DFT results

With transition-state theory on rev-vdW-DF2//r2SCAN+rVV10, we obtain for the reaction [C6H5O]* + Ru(EtCp)2 → EtCp* + [C6H5O]Ru(EtCp) (Ru(EtCp)2 = bis(ethylcyclopentadienyl)ruthenium) at a full inhibitor layer of phenol (bound by phenol + OH* → C6H5O* + H2O; 4.1 per nm²) on a-SiO2 with an OH site density of 4.1 sites/nm² (1.45 nm² supercell, gas pressure 10 Pa) (remark: not checked against measurements; from a constrained structure, not a true saddle; one patch of a glass that a learned potential made; the final products' energy is unknown; the slab has a lower form; with estimated vibrations) a log10 of the site-normalised net rate (s⁻¹) at 150 °C, parallel reactions not considered of -63.6, a log10 of the site-normalised net rate (s⁻¹) at 250 °C, parallel reactions not considered of -52.1 and a log10 of the site-normalised net rate (s⁻¹) at 350 °C, parallel reactions not considered of -44.2.
Calculations on the reaction LaCp3 → La(C5H5)2* + C5H5* (LaCp3 = tris(cyclopentadienyl)lanthanum) at a full inhibitor layer of butanethiol (bound by BuSH → C4H9S* + ½ H2; 5.6 per nm²), less one molecule per cell, on bare TiN(100) (1.78 nm² cell, gas at 10 Pa) with transition-state theory on r2SCAN+rVV10 (remark: not checked against measurements; from a constrained structure, not a true saddle; the final products' energy is unknown; the reference layer relaxed to a lower form; with estimated vibrations) yield a log10 of the site-normalised net rate (s⁻¹) at 150 °C, parallel reactions not considered of -57.7, a log10 of the site-normalised net rate (s⁻¹) at 250 °C, parallel reactions not considered of -46.9 and a log10 of the site-normalised net rate (s⁻¹) at 350 °C, parallel reactions not considered of -39.5.
With transition-state theory on optB88-vdW//r2SCAN+rVV10, we obtain for the reaction CH3S* + H2 → MeSH + H* at a full inhibitor layer of methanethiol (bound by MeSH → CH3S* + ½ H2; 8.1 per nm²) on bare W(110) surface (1.48 nm² supercell, gas pressure 10 Pa) (remark: r2SCAN+rVV10 missed its lab check on layers' densities and losses; a higher saddle may lie on the way; the loss may only thin the layer) a log10 of the site-normalised net rate (s⁻¹) at 150 °C, parallel reactions not considered of -13.7, a log10 of the site-normalised net rate (s⁻¹) at 250 °C, parallel reactions not considered of -10.5, a log10 of the site-normalised net rate (s⁻¹) at 350 °C, parallel reactions not considered of -8.3 and a log10 of the site-normalised net rate (s⁻¹) at 450 °C, parallel reactions not considered of -6.7.
With transition-state theory on r2SCAN+rVV10, we obtain for the reaction HfCl4 → HfCl3* + Cl* at a full inhibitor layer of octylphosphonic acid (bound by OctPO3H2 + OH* → PC8H17O3* + H* + H2O; 5.0 per nm²) on a-HfO2 with an OH site density of 6.7 sites/nm² (1.19 nm² supercell, gas pressure 10 Pa) (remark: not checked against measurements; from a constrained structure, not a true saddle; one patch of a glass that a learned potential made; the final products' energy is unknown; the reference layer relaxed to a lower form; with estimated vibrations) a log10 of the site-normalised net rate (s⁻¹) at 150 °C, parallel reactions not considered of -36.4, a log10 of the site-normalised net rate (s⁻¹) at 250 °C, parallel reactions not considered of -29.8 and a log10 of the site-normalised net rate (s⁻¹) at 350 °C, parallel reactions not considered of -25.2.
With transition-state theory on optB88-vdW//r2SCAN+rVV10, we obtain for the reaction [C6H6N]* + SiH2(NEt2)2 → NEt2* + [C6H6N]SiH2(NEt2) (SiH2(NEt2)2 = bis(diethylamino)silane) at a full inhibitor layer of aniline (bound by aniline → C6H6N* + ½ H2; 5.4 per nm²) on bare Cu(111) surface (1.48 nm² supercell, gas pressure 10 Pa) (remark: not checked against measurements; a higher saddle may lie on the way; a surface atom is drawn up, over an unknown barrier; an unconfirmed saddle; the separated products may be too high; the top may be a constrained point on the way into the layer; with estimated vibrations) a log10 of the site-normalised net rate (s⁻¹) at 150 °C, parallel reactions not considered of -25.2, a log10 of the site-normalised net rate (s⁻¹) at 250 °C, parallel reactions not considered of -20.1 and a log10 of the site-normalised net rate (s⁻¹) at 350 °C, parallel reactions not considered of -16.7.
Calculations on the reaction [C8H18O3P]* + Mo(CO)6 → [C8H18O3P]Mo(CO)5* + CO at a full inhibitor layer of octylphosphonic acid (bound by OctPO3H2 → OctPO3H2*; 4.5 per nm²), less one molecule per cell, on a-Al2O3 with an OH site density of 7.2 sites/nm² (1.11 nm² supercell, gas pressure 10 Pa) with transition-state theory on r2SCAN+rVV10 (remark: not checked against measurements; one patch of a glass that a learned potential made; the reference layer relaxed to a lower form; the slab has a lower form; with estimated vibrations) yield a log10 of the site-normalised net rate (s⁻¹) at 150 °C, parallel reactions not considered of -14.4, a log10 of the site-normalised net rate (s⁻¹) at 250 °C, parallel reactions not considered of -11.7 and a log10 of the site-normalised net rate (s⁻¹) at 350 °C, parallel reactions not considered of -9.8.
With transition-state theory on rev-vdW-DF2//r2SCAN+rVV10, we obtain for the reaction [C5H6O2]H* + Ru(EtCp)2 → [C5H6O2]Ru(EtCp)* + EtCpH (Ru(EtCp)2 = bis(ethylcyclopentadienyl)ruthenium) at a full inhibitor layer of acetylacetone (enol) (bound by Hacac → C5H7O2* + ½ H2; 2.5 per nm²) on bare Ru(0001) surface (1.57 nm² supercell, gas pressure 10 Pa) (remark: not checked against measurements; the product can fall back, so it assumes a further step that takes 1 s; with estimated vibrations) a log10 of the site-normalised net rate (s⁻¹) at 150 °C, parallel reactions not considered of -21.9, a log10 of the site-normalised net rate (s⁻¹) at 250 °C, parallel reactions not considered of -17.9 and a log10 of the site-normalised net rate (s⁻¹) at 350 °C, parallel reactions not considered of -15.1.
Calculations on the reaction O-[C4H12NSi]* + Ru(EtCp)2 → O-Ru(EtCp)* + [C4H12NSi]EtCp (Ru(EtCp)2 = bis(ethylcyclopentadienyl)ruthenium) at a full inhibitor layer of bis(dimethylamino)dimethylsilane (bound by SiMe2(NMe2)2 + H* → SiC4H12N* + C2H7N; 1.9 per nm²) on disordered RuO2 on Ru(0001) with an OH density of 3.8 nm⁻² (ruthenium native-oxide model) (1.57 nm² supercell, gas pressure 10 Pa) with transition-state theory on r2SCAN+rVV10 (remark: not checked against measurements; from a constrained structure, not a true saddle; one patch of a glass that a learned potential made; the final products' energy is unknown; with estimated vibrations) yield a log10 of the site-normalised net rate (s⁻¹) at 150 °C, parallel reactions not considered of -54.2, a log10 of the site-normalised net rate (s⁻¹) at 250 °C, parallel reactions not considered of -44.0 and a log10 of the site-normalised net rate (s⁻¹) at 350 °C, parallel reactions not considered of -37.0.
Calculations on the reaction Mo(CO)6 → Mo(CO)5* + CO* at a full inhibitor layer of butyltrihydroxysilane (bound by Si(nBu)(OH)3 → SiC4H11O3* + ½ H2; 5.2 per nm²) on bare Mo(110) surface (1.54 nm² supercell, gas pressure 10 Pa) with transition-state theory on r2SCAN+rVV10 (remark: not checked against measurements; an inhibitor lifts off the surface, over an unknown barrier; from a constrained structure, not a true saddle; includes a rearrangement of the surface; other bonds change too; the final products' energy is unknown; the inhibitors move aside, over an unknown barrier; the reference layer relaxed to a lower form; with estimated vibrations) yield a log10 of the site-normalised net rate (s⁻¹) at 150 °C, parallel reactions not considered of -78.5, a log10 of the site-normalised net rate (s⁻¹) at 250 °C, parallel reactions not considered of -64.2 and a log10 of the site-normalised net rate (s⁻¹) at 350 °C, parallel reactions not considered of -54.5.